First-principles data

compound  space group  case  functional  remark  result
NaRbS2Zn  C2/c  -  PBEsol  -  ΔH_f -1.03 eV per atom
BaPdTe  P63/mmc  Y substituting for Ba, 1 in 8  r2SCAN  -  length of lattice vector a 4.695 Å; lattice parameter c 8.980 Å; average bond length at the dopant site (12 nearest neighbors) 3.405 Å; volume change per atom -2.881 %
Al6As5Sb  Pmm2  neutral vacant Al site (Va_Al) (site 2 of 4), 48-atom supercell  HSE06  -  calculated width of the largest electronic gap close to E_F 1.417 eV; calculated highest occupied to lowest unoccupied eigenvalue gap 0.000 eV
Ge2Ni2Sr  Fmmm  -  HSE06  -  average volume per atom 17.9 Å³ per atom
AgBaCuS2  Cmme  -  r2SCAN  doubtful  electron effective mass 0.52 mₑ
AlCoNb2Ru  C2/c  -  r2SCAN  -  avg. distance from Co to its 10 NNs 2.630 Å; avg. distance from Ru to its 10 NNs 2.654 Å
AgCl4Cu2Li  I-4  -  PBEsol  -  ΔH_f -0.77 eV per atom
CaFeP2Ru  I-4m2  -  HSE06  -  electronic DOS in a window of about ±0.4 eV centered on the Fermi energy 0.268 states/eV per atom
Ru3Sc2Si3Ti  Amm2  (010) surface plane, 11.6 Å thin film  r2SCAN  -  surface energy σ 2.31 J/m2
CdCl2F2Rb2  I4/mmm  -  HSE06  -  calculated E_g 5.30 eV
STe3Zn4  P3m1  Te-site Sb (Sb_Te) (site 2 of 3), substituted fraction x = 1/12  HSE06  doubtful: it includes the strain energy of another functional's geometry  substitution energy 1.80 eV
FePt2  I4/mmm  (001) surface plane, 11.3 Å thin film  PBEsol  -  mean nearest-neighbor separation 2.601 Å; slab thickness between the outermost nuclei 9.135 Å; separation of the closest pair of atoms 2.584 Å
Li6Ba4TaNbN8  C2  -  PBEsol  -  ΔH_f -0.95 eV per atom
GaNi2V  Fm-3m  -  r2SCAN+SOC  -  electronic DOS in a window of about ±0.4 eV centered on the Fermi energy 0.871 states/eV per atom
Ca3InGa  Cmcm  (001) surface, 10.5 Å film  PBEsol  -  surface energy σ 0.67 J/m2
Ta3W4  I4/mmm  (001) surface, 11.3 Å film  r2SCAN  -  mean nearest-neighbor separation 2.740 Å; slab thickness between the outermost nuclei 9.415 Å; separation of the closest pair of atoms 2.715 Å